PBE+D3 run on tetragonal Ba1 N1 Rh1 (#123) finished: magnetic moment = 0.00 μB per atom
r²SCAN+D4 run on cubic F3 Ga1 H4 N1 (#225) finished: magnetic moment = 0.00 μB per atom
r2SCAN run on hexagonal As1 Cu1 Mg1 (#186) finished: magnetic moment = 0.00 μB per atom
optB86b-vdW run on trigonal tin(II) iodide (#164) finished: magnetic moment = 0.00 μB per atom